Compound	Space group	Theory	S-wave velocity of the polycrystalline material [km/s]	Debye temperature from elastic constants [K]
MoV₂P₃	R32	PET-OMAD-S (machine-learned potential)	4.604	640.5
PdNi₅	R32	PBEsol	2.780	415.5